Computed values

When In3Al2P3As2 in No. 44 is calculated with SCAN, the calculated smallest valence-to-conduction band gap at the same k-point is 1.159 eV.

We ran HSE06 on InGa5Sb6 in No. 115 and found that its calculated smallest valence-to-conduction band gap at the same k-point is 0.599 eV.